{"formula": "Mg6Pt", "sg": "Cmcm", "xc": "r2SCAN meta-GGA", "N(EF) including spin-orbit coupling [per eV per atom]": 0.36, "cohesive energy per atom with spin-orbit coupling (SOC) [eV/atom]": 2.54}
{"formula": "BaPdPt2Si2", "sg": "P-3m1", "xc": "r2SCAN meta-GGA", "N(EF) including spin-orbit coupling [per eV per atom]": 0.49}